Simulation summary

- Ba-Ga-Sn compound BaGa$_2$Sn$_2$ [#139]: r²SCAN barium electric field gradient (V$_{zz}$) -0.81 ×10²¹ V/m², electric field gradient asymmetry η at the barium nucleus 0.00, magnitude of the Ba quadrupole coupling constant 4.64 MHz, highest nuclear quadrupole resonance frequency of barium 2.32 MHz, gallium electric field gradient (V$_{zz}$) -3.81 ×10²¹ V/m², electric field gradient asymmetry η at the gallium nucleus 0.00
- Nb-V-Sn compound Nb$_3$V$_4$Sn$_2$ [#164]: r²SCAN stiffness matrix element C$_{11}$ 259 GPa, stiffness matrix element C$_{12}$ 105 GPa, stiffness matrix element C$_{13}$ 73.7 GPa, stiffness matrix element C$_{33}$ 276 GPa, stiffness matrix element C$_{44}$ 62.5 GPa, stiffness matrix element C$_{14}$ -19.7 GPa